Simulation summary

[rVV10] C2F6O3 (P-1), at 6 GPa: lowest zone-center optical phonon frequency (negative if imaginary) = 63.55 cm⁻¹
[r2SCAN] tetragonal CoPdPt2N (P4/mmm): net magnetic moment μ = 0.5 Bohr magnetons per atom
[PBEsol] trigonal Al3As2Sb (P3m1): electron effective mass m* = 0.19 m₀
[PET-OMat-S (machine-learned potential)] rhombohedral ordered PbSe0.2Te0.8 (R3m) (remark: doubtful: it relaxed to a cell whose proportions differ from the given one's by over 8%): formation energy = -0.3 eV/atom
[r2SCAN] ilmenite-type ZnSnO3 (R-3): lowest zone-center optical phonon frequency (negative if imaginary) = 118.4 cm⁻¹, ⟨ε∞⟩ = 4.254, polarization-averaged long-wavelength refractive index = 2.063, optical birefringence (extraordinary minus ordinary) = -0.071
[PET-OMat-S (machine-learned potential)] In7P2As3Sb2 (R3m), -1.5% uniaxial strain along [1-100] (remark: without LO-TO splitting): highest Γ-point phonon frequency = 293 cm⁻¹
[PBEsol] TaNO (C2/m), -3% uniaxial strain along [001]: E(ε) − E(0) = 10.57 meV per atom, uniaxial stress σ (positive in tension) = -8.123 GPa
[PBEsol] monoclinic Sc2In3YN6 (C2/m): K0 = 185 GPa